formula  symmetry  system  method  remark  result
Sr4BiSbO  Cmcm  -  PBEsol+D3(BJ)  doubtful: it includes the strain energy of another functional's geometry  energy of formation -1.74 eV per atom
VLaOSe2  C2/m  -  HSE06  -  net moment 0.40 μB per atom
stannite Cu2ZnGeSe4  I-42m  Re substituting for Cu, 1 in 8  LDA  doubtful: it includes the strain energy of another functional's geometry  substitution energy 3.37 eV
TiNb2Ga2  P4/mbm  Ta substituting for Ti, 1 in 6  r2SCAN+SOC  doubtful: it includes the strain energy of another functional's geometry  substitution energy -0.06 eV
Sr2Pd2Ga  C2/c  -  r2SCAN+SOC  doubtful: it includes the strain energy of another functional's geometry  energy of formation -0.71 eV per atom
Ga2Zn2LaCa2(11-20)  R-3m  4.4 Å slab  r2SCAN  -  mean distance to the nearest neighbour 2.734 Å; distance between the film's outermost nuclei 2.154 Å; shortest distance between two atoms 2.480 Å
Pd2W  Immm  -  PBEsol  -  density of states within about 0.2 eV of the Fermi level 0.572 states/eV per atom; mean Fermi velocity 4.978 10⁵ m/s; shear modulus (Hill average) 122.3 GPa; Young's modulus (Hill average) 318.9 GPa; Poisson's ratio (Hill average) 0.304; longitudinal speed of sound in a polycrystal 5.373 km/s
SnAu2Mg  P4/mmm  lithium on the gold site, 1 in every 16 substituted  LDA  doubtful: it includes the strain energy of another functional's geometry  substitution energy -0.37 eV
TiIrPt  P63/mmc  (11-20) surface, 8.7 Å film  HSE03+SOC  -  calculated band gap 0.00 eV
AlSc2YN4  Cmmm  neutral aluminum vacancy, supercell of 32 atoms  HSE06  doubtful: the run may have ended in a false, metastable or unconverged electronic or spin state  calculated widest gap near the Fermi level 0.869 eV; calculated gap between filled and empty levels 0.000 eV
ZrBi3Ag2NaS8  C2/m  -  mBEEF  doubtful  mean electron mass 0.26 electron masses
Ba2SrReO6  R-3  neutral Sr-on-Ba antisite, 30-atom cell  HSE06  -  calculated widest gap near the Fermi level 2.070 eV; calculated gap between filled and empty levels 1.258 eV; net spin moment of the cell 1 μB; largest spin moment on one atom 0.454 μB
Y3Mg2Ca  P4/mmm  -  PET-OMAD-S (machine-learned potential)  -  shear modulus (Hill average) 18.39 GPa; Young's modulus (Hill average) 46.37 GPa; elastic constant C11 49.78 GPa; elastic constant C12 20.84 GPa; elastic constant C13 27.83 GPa; elastic constant C33 38.91 GPa
Sn7CdO8  Pmm2  neutral oxygen vacancy (site 2 of 5), supercell of 32 atoms  r2SCAN  doubtful: the average over energy may be far from the value at the Fermi level itself, and can even change the other way  density of states within about 0.4 eV of the Fermi level 0.069 states/eV per atom
Ba2MgS2I2  I4/mmm  (100) surface, 7.4 Å film  TM  doubtful: it includes the strain energy of another functional's geometry  surface energy 0.55 J/m²
Pd5Co3  P4/mmm  -  SevenNet-0 (machine-learned potential)  -  elastic constant C44 77.93 GPa; Poisson's ratio (Hill average) 0.346